Nb transport along the (11-21)/[1-100] symmetric tilt grain boundary in hexagonal close-packed Ru was studied in RPBE (remark: the same calculation in r2SCAN missed its lab check), where its relative stability of substitutional Nb (energy above the lowest-energy Nb state there) equals 0.00 eV and its E(Nb_Ru + V_Ru pair) − E(most stable Nb state there) equals 1.54 eV.